r²SCAN ΔSCF run on amorphous In-Ga-Zn oxide (In:Ga:Zn = 4:1:1), In atom (with a share of the trapped electrons; neighbours O at 2.09, 2.13 and 2.16 Å; nearest metal In at 2.85 Å; 2.69 Å from the defect) at interstitial H (charge -1; as a hydroxyl; nearest metals Ga at 2.4 Å, In at 2.7 Å, In at 2.7 Å, In at 2.9 Å and In at 3.1 Å) (remark: not checked against measurements; a learned potential made the glass; metals trap two of the electrons, and in HSE06 such forms are almost never as stable as charge +1; includes a lasting rearrangement of the glass; without the cell's charged background, about 0.2 eV higher per unit of positive charge) finished: E_B(In 3d) − ⟨E_B(In 3d, defect-free film)⟩ = 0.61 eV
LAK ΔSCF on r²SCAN geometries run on amorphous In-Ga-Zn oxide (In:Ga:Zn = 1:3:6), In atom (with a share of the trapped electrons; neighbours O at 2.18, 2.18, 2.28 and 2.34 Å; nearest metal In at 3.16 Å; 2.04 Å from the defect) at an O vacancy (charge 0; the missing O was bonded to 3 In and 1 Zn; nearest metals In at 2.0 Å, Zn at 2.4 Å, In at 2.5 Å, In at 2.5 Å and In at 3.0 Å) (remark: not checked against measurements; a learned potential made the glass; it may ionize in a larger cell) finished: E_B(In 3d) − ⟨E_B(In 3d, defect-free film)⟩ = -0.58 eV
HSE06 ΔSCF on r²SCAN geometries run on a-InZnO (In:Zn = 5:1), In atom (neighbours O at 2.02, 2.19, 2.28, 2.30 and 2.64 Å; H at 1.83 Å; nearest metal In at 3.17 Å; 1.83 Å from the defect) at interstitial H (charge -1; as H on metal; nearest metals In at 1.8 Å, In at 2.3 Å, In at 2.4 Å, In at 3.6 Å and In at 3.7 Å) (remark: not checked against measurements; a learned potential made the glass; usually not the lowest form at this charge; includes a lasting rearrangement of the glass; without the cell's charged background, about 0.2 eV higher per unit of positive charge) finished: E_B(In 3d) − ⟨E_B(In 3d, defect-free film)⟩ = 0.32 eV
r²SCAN ΔSCF run on amorphous In-Ga-Zn-O (In:Ga:Zn = 5:1:3), random atom, defect-free (remark: not checked against measurements; a learned potential made the glass) finished: In 3d BE shift vs. the defect-free film's In mean (highest of 12 sites) = 0.41 eV, In 3d ΔBE spread (1σ over 12 sites) = 0.21 eV, In 3d BE shift vs. the defect-free film's In mean (average of the 7 sites with 5 O as bonded neighbors) = -0.03 eV, In 3d BE shift vs. the defect-free film's In mean (average of the 5 sites with 6 O as bonded neighbors) = -0.09 eV, O 1s BE shift vs. the defect-free film's O mean (average of 48 sites) = -0.04 eV, lowest of 48 site-resolved oxygen 1s binding-energy shifts, with the oxygen mean in the defect-free film taken as zero = -0.88 eV
r²SCAN ΔSCF run on amorphous In-Ga-Zn-O (In:Ga:Zn = 3:1:1), In atom (neighbours O at 2.12, 2.17, 2.19, 2.21 and 2.40 Å; H at 1.91 Å; nearest metal In at 3.12 Å; 1.91 Å from the defect) at an O vacancy holding two H (charge 0; as two H on metals; the missing O was bonded to 3 In and 1 Zn; nearest metals In at 2.1 Å, In at 2.1 Å, Zn at 2.3 Å, In at 2.5 Å and Zn at 2.9 Å) (remark: not checked against measurements; a learned potential made the glass) finished: E_B(In 3d) − ⟨E_B(In 3d, defect-free film)⟩ = 0.00 eV
LAK ΔSCF on r²SCAN geometries run on a-InGaO (In:Ga = 1:5), In atom (with a share of the trapped electrons; neighbours O at 2.24, 2.25, 2.27 and 2.28 Å; nearest metal In at 2.95 Å; 5.06 Å from the defect) at interstitial H (charge -1; as a hydroxyl; nearest metals Ga at 2.4 Å, Ga at 2.7 Å, In at 2.7 Å, Ga at 2.8 Å and In at 3.2 Å) (remark: not checked against measurements; a learned potential made the glass; it may ionize in a larger cell; metals trap two of the electrons, and in HSE06 such forms are almost never as stable as charge +1; without the cell's charged background, about 0.2 eV higher per unit of positive charge) finished: E_B(In 3d) − ⟨E_B(In 3d, defect-free film)⟩ = -0.89 eV
r²SCAN ΔSCF run on amorphous In-Ga-Zn-O (In:Ga:Zn = 1:2:1), In atom (with a share of the trapped electrons; neighbours O at 2.10, 2.10, 2.44 and 2.47 Å; nearest metal Ga at 2.66 Å; 1.86 Å from the defect) at an O vacancy (charge 0; the missing O was bonded to 1 In and 2 Ga; nearest metals Ga at 1.6 Å, In at 1.9 Å, Ga at 2.4 Å, Zn at 2.8 Å and In at 3.6 Å) (remark: not checked against measurements; a learned potential made the glass) finished: E_B(In 3d) − ⟨E_B(In 3d, defect-free film)⟩ = -0.13 eV
LAK ΔSCF on r²SCAN geometries run on In₂O₃ in the amorphous state, In atom (with a share of the trapped electrons; neighbours O at 2.10, 2.16, 2.16 and 2.58 Å; nearest metal In at 2.75 Å; 3.05 Å from the defect) at interstitial H (charge -1; as a hydroxyl; nearest metals In at 2.6 Å, In at 2.7 Å, In at 2.7 Å, In at 2.9 Å and In at 2.9 Å) (remark: not checked against measurements; a learned potential made the glass; metals trap two of the electrons, and in HSE06 such forms are almost never as stable as charge +1; includes a lasting rearrangement of the glass; without the cell's charged background, about 0.2 eV higher per unit of positive charge) finished: E_B(In 3d) − ⟨E_B(In 3d, defect-free film)⟩ = -0.37 eV
r²SCAN ΔSCF run on indium monophosphide, P vacancy neighboring a Si substitutional on In (V_P–Si_In), charge 0, atom: In with 3 P at 2.61 to 2.68 Å and 1 In at 3.04 Å, 2.0 Å from the defect (remark: such values missed their lab check, which had only other elements; one k-point can split like atoms by about 0.3 eV) finished: In 3d XPS chemical shift relative to the defect-free host = -0.18 eV, In 3d BE shift due to initial-state effects, relative to the perfect lattice = 0.02 eV, final-state term of the In 3d CLS (referenced to the defect-free bulk) = -0.20 eV
LAK ΔSCF on r²SCAN geometries run on amorphous In-Ga-Zn-O (In:Ga:Zn = 5:1:6), In atom (with a share of the trapped electrons; neighbours O at 2.11, 2.14, 2.20 and 2.38 Å; nearest metal Ga at 2.75 Å; 5.27 Å from the defect) at interstitial H (charge -1; as a hydroxyl; nearest metals Zn at 2.4 Å, Zn at 2.4 Å, Zn at 2.4 Å, Ga at 2.6 Å and In at 2.7 Å) (remark: not checked against measurements; a learned potential made the glass; it may ionize in a larger cell; metals trap two of the electrons, and in HSE06 such forms are almost never as stable as charge +1; includes a lasting rearrangement of the glass; without the cell's charged background, about 0.2 eV higher per unit of positive charge) finished: E_B(In 3d) − ⟨E_B(In 3d, defect-free film)⟩ = -0.57 eV
r²SCAN ΔSCF run on a-InZnO (In:Zn = 1:3), In atom (neighbours O at 2.07, 2.10, 2.17 and 2.21 Å; H at 1.82 Å; nearest metal Zn at 3.13 Å; 1.82 Å from the defect) at an O vacancy holding two H (charge 0; as two H on metals; the missing O was bonded to 1 In and 3 Zn; nearest metals In at 2.0 Å, Zn at 2.1 Å, Zn at 2.1 Å, Zn at 2.3 Å and In at 3.3 Å) (remark: not checked against measurements; a learned potential made the glass) finished: E_B(In 3d) − ⟨E_B(In 3d, defect-free film)⟩ = -0.07 eV
HSE06 ΔSCF run on bilayer of a-HfO₂ on top of a-InGa₃Zn₂O₈, In atom (bonded to 6 O at 2.05 to 2.35 Å; 3.6 Å from the defect's centre; 2.4 Å into the amorphous InGa3Zn2O8 from the interface) at an O vacancy with added 2 H (charge +4; 1.0 Å into the amorphous HfO2 from the interface) in a stack (remark: atoms' shifts narrowly missed their lab check; one small model of the interface; includes a wider rearrangement of the stack; the passivant doesn't stay bonded at the defect) finished: In 3d chemical shift from the average binding energy in the bulk-like region of the amorphous InGa₃Zn₂O₈ in the absence of the defect = 0.56 eV
LAK ΔSCF on r²SCAN geometries run on amorphous In-Ga-Zn-O (In:Ga:Zn = 2:1:3), In atom (neighbours O at 2.07, 2.07, 2.12, 2.13 and 2.19 Å; nearest metal Zn at 2.92 Å; 2.51 Å from the defect) at interstitial H (charge +1; as a hydroxyl; nearest metals Ga at 2.5 Å, In at 2.5 Å, Ga at 2.8 Å, Zn at 2.9 Å and In at 2.9 Å) (remark: not checked against measurements; a learned potential made the glass; without the cell's charged background, about 0.2 eV higher per unit of positive charge) finished: E_B(In 3d) − ⟨E_B(In 3d, defect-free film)⟩ = 0.10 eV
r²SCAN ΔSCF on HSE06 geometries run on amorphous Al2O3 on amorphous In3GaZn2O8, In atom (bonded to 4 O at 2.08 to 2.16 Å and 1 N at 2.19 Å; bonded to the added N; 6.4 Å into the amorphous In3GaZn2O8 from the interface) at an O vacancy with added N (charge +1; 7.0 Å into the amorphous In3GaZn2O8 from the interface) in a stack (remark: atoms' shifts narrowly missed their lab check; one small model of the interface; includes a wider rearrangement of the stack) finished: In 3d chemical shift relative to the same atom in the absence of the defect = 0.42 eV
r²SCAN ΔSCF run on a-InZnO (In:Zn = 2:1), In atom (with a share of the trapped electrons; neighbours O at 2.16, 2.17 and 2.19 Å; H at 1.91 Å; nearest metal In at 2.91 Å; 1.56 Å from the defect) at an O vacancy with one H 2.5 Å away (charge -1; as H on metal; the missing O was bonded to 4 In; the metals nearest to the vacant site are In at 1.6 Å, In at 1.9 Å, In at 2.4 Å, In at 2.6 Å and Zn at 3.6 Å) (remark: not checked against measurements; a learned potential made the glass; it may ionize in a larger cell; metals trap two of the electrons, and in HSE06 such forms are almost never as stable as charge +1; without the cell's charged background, about 0.2 eV higher per unit of positive charge) finished: E_B(In 3d) − ⟨E_B(In 3d, defect-free film)⟩ = -0.42 eV
HSE06 ΔSCF on r²SCAN geometries run on amorphous In-Ga-Zn oxide (In:Ga:Zn = 2:1:1), In atom (neighbours O at 2.06, 2.09, 2.14, 2.16 and 2.40 Å; nearest metal Zn at 3.26 Å; 3.02 Å from the defect) at interstitial H (charge +1; as a hydroxyl; nearest metals Zn at 2.6 Å, In at 2.7 Å, In at 3.0 Å, In at 3.0 Å and In at 3.0 Å) (remark: not checked against measurements; a learned potential made the glass; includes a lasting rearrangement of the glass; without the cell's charged background, about 0.2 eV higher per unit of positive charge) finished: E_B(In 3d) − ⟨E_B(In 3d, defect-free film)⟩ = 0.09 eV